First-principles data

According to r²SCAN+U, Li4Mn2(CO3)3(O2)3 (R3c, #161) has a density ρ of 2.56 g cm⁻³ and an energy above the convex hull of competing phases of 149 meV/atom.